Task: estimate the r2SCAN-D4//ωB97X-D3(BJ) result for the gas-phase abstraction Ir(EtCp)(cod) + CH3 → Ir(cyclo[CH2CH2CHCHCH2CHCHCH])(EtCp) + CH4 (cod: 1,5-cyclooctadiene) (remark: the same calculation in ωB97M-V missed its lab check on activation energies).
Answer: activation enthalpy at 298 K relative to the separated reactants on the doublet surface 17.2 kJ mol⁻¹

Q: What does ωB97M-V//PBE0-D3(BJ) give for the gas-phase reaction SnMe3(OEt) → SnMe3(OH) + C2H4 (remark: not checked against measurements)?
A: The one-step activation enthalpy at 298 K is 254.2 kJ mol⁻¹, the one-step activation free energy at 298 K and 1 bar is 253 kJ mol⁻¹, the one-step activation free energy at 500 K and 1 bar is 251 kJ mol⁻¹ and the one-step activation free energy at 700 K and 1 bar is 249 kJ mol⁻¹.

Task: estimate the PW6B95-D3(BJ)//ωB97X-D3(BJ) result for the gas-phase ligand exchange Ni(CH2CHCH2)Cp + SiH2Cl2 → NiCpCl + SiH2ClCH2CHCH2 (remark: not checked against measurements).
Answer: TS enthalpy relative to isolated reactants (triplet surface, T = 298 K) 72.0 kJ mol⁻¹

Task: estimate the ωB97M-V//PBE0-D3(BJ) result for the gas-phase reaction Hf(MeCp)(OiPr)3 → Hf(MeCp)H(OiPr)2 + Me2CO (remark: not checked against measurements; the saddle lies below the separated products).
Answer: one-step activation enthalpy at 298 K 187.0 kJ mol⁻¹, one-step activation free energy at 298 K and 1 bar 193 kJ mol⁻¹, one-step activation free energy at 500 K and 1 bar 195 kJ mol⁻¹ and one-step activation free energy at 700 K and 1 bar 198 kJ mol⁻¹

Q: What does r2SCAN-D4//ωB97X-D3(BJ) give for the oxidative addition Co(CO)₃(g) + NH₃(g) → CoH(NH₂)(CO)₃(g) (remark: the same calculation in ωB97M-V missed its lab check on activation energies)?
A: The activation enthalpy at 298 K relative to the separated reactants on the doublet surface is 58.1 kJ mol⁻¹.

Q: What does PW6B95-D3(BJ)//ωB97X-D3(BJ) give for the gas-phase ligand-exchange reaction TiCl₄ + Si₂H₆ → TiHCl₃ + SiH₃SiH₂Cl (remark: not checked against measurements)?
A: The ΔH‡(298 K) relative to separated reactants on the singlet surface is 110.1 kJ mol⁻¹.

Task: estimate the r2SCAN-D4//ωB97M-V result for the gas-phase reaction Fe(acac)2 + H2O → Fe(OH)(acac) + Hacac (acac: acetylacetonato) (remark: not checked against measurements; the saddle lies below the separated products; the barrier from the reactants' complex may be much higher).
Answer: one-step activation enthalpy at 298 K relative to the separated reactants 19.0 kJ mol⁻¹

Q: What does CCSD(T)//ωB97X-D3(BJ) give for the gas-phase ligand-exchange reaction MoF₆ + Si₂H₆ → MoHF₅ + SiH₃SiH₂F (remark: not checked against measurements; its basis overbinds saddles with such heavy atoms, so the barrier is probably too low)?
A: The ΔH‡(298 K) relative to separated reactants on the singlet surface is 87.9 kJ mol⁻¹.

Q: What does PBE0-D3(BJ)//ωB97X-D3(BJ) give for the gas-phase reaction Ru(chd)(CO)2 + Si(OOH)(OSiH3)3 → RuH(OOSi(OSiH3)3)(chd)(CO)2 (second reactant: a molecular model of a hydroperoxide; surface modeled: silica; chd: 1,3-cyclohexadiene) (remark: not checked against measurements)?
A: The ΔH‡(298 K) relative to separated reactants on the singlet surface is 49.3 kJ mol⁻¹.

Q: What does PW6B95-D3(BJ)//ωB97X-D3(BJ) give for the gas-phase formation of CoCl(CO)₃ and CH₃CHCH₂ from Co(CH₂CHCH₂)(CO)₃ and HCl by protonolysis (remark: the same calculation in ωB97M-V missed its lab check on activation energies; part of the path wasn't followed, so the barrier may be higher)?
A: The ΔH‡(298 K) relative to separated reactants on the singlet surface is 64.6 kJ mol⁻¹.

Task: estimate the ωB97M-V//PBE0-D3(BJ) result for the gas-phase reaction Mg(dmap)2 + H2O → Mg(OH)(dmap) + Hdmap (dmap: 1-dimethylamino-2-propoxo) (remark: not checked against measurements; the saddle lies below the separated products; the reactants first form a complex; the barrier from the reactants' complex may be much higher).
Answer: one-step activation enthalpy at 298 K relative to the separated reactants -72.3 kJ mol⁻¹, one-step free-energy barrier at T = 298 K and p = 1 bar, measured from the isolated reactants -25 kJ mol⁻¹, one-step free-energy barrier at T = 500 K and p = 1 bar, measured from the isolated reactants 7 kJ mol⁻¹ and one-step free-energy barrier at T = 700 K and p = 1 bar, measured from the isolated reactants 38 kJ mol⁻¹

Task: estimate the CCSD(T)//PBE0-D3(BJ) result for the gas-phase reaction B(OEt)3 → BH(OEt)2 + MeCHO (remark: not checked against measurements).
Answer: one-step activation enthalpy at 298 K 292.5 kJ mol⁻¹

Task: estimate the CCSD(T)//PBE0-D3(BJ) result for the gas-phase reaction SiH3Me → SiH2 + CH4 (remark: the same calculation in ωB97M-V missed its lab check).
Answer: one-step activation enthalpy at 298 K 299.4 kJ mol⁻¹

Q: What does PBE0-D3(BJ) give for the gas-phase reaction FeCp2 + H2O → FeCp(OH) + CpH (remark: not checked against measurements; the products need a change of spin; the barrier from the reactants' complex may be much higher)?
A: The one-step activation enthalpy at 298 K relative to the separated reactants is 179.5 kJ mol⁻¹ and the entropy of activation at 298 K and 1 bar (elementary step, from separated reactants) is -110 J/(mol K).

Q: What does CCSD(T)//PBE0-D3(BJ) give for the gas-phase reaction BH2Br → BH + HBr (remark: not checked against measurements; the saddle lies below the separated products)?
A: The one-step activation enthalpy at 298 K is 408.0 kJ mol⁻¹.

Q: What does PBE0-D3(BJ)//ωB97X-D3(BJ) give for the gas-phase reaction HCl + Si(OCH3)(OSiH3)3 → CH3OH + SiCl(OSiH3)3 (second reactant: a molecular model of a methoxy group; surface modeled: silica) (remark: not checked against measurements)?
A: The ΔH‡(298 K) relative to separated reactants on the singlet surface is 62.0 kJ mol⁻¹.